Computed values

According to HSE06@PBE, the (0001) surface of alpha-quartz SiO2 (space group P3221) (5.5 Å film) has an electron affinity of 4.21 eV. When SiO2 (phase not stated) is measured, the electron affinity is 0.9 eV. According to DFT (PBEsol), the wurtzite zinc(II) oxide(10-10) surface (slab thickness = 5.7 Å) has an electron affinity of 4.33 eV. As measured, it has an electron affinity of 4.6 eV (single crystal, (10-10) face, sputtered and annealed, extrapolated to time zero after annealing, ARUPS).